Calculated properties

Q: What does r2SCAN+rVV10 give for the reaction H2O(g) → OH* + H* (dissociative adsorption; OH goes to the Ga atom and H to the As atom) at a threefold atom at the trench's edge and the dimer atom that it bears (bare Ga and bare As) on clean GaAs(001)-β2(2×4) (2.55 nm² cell) (remark: this method missed its lab check on barriers)?
A: The surface reaction barrier from the adsorbed reactant, E_act is 1.27 eV, the energy of the transition state above the separated reactants is 0.39 eV and the reverse activation energy is 1.01 eV.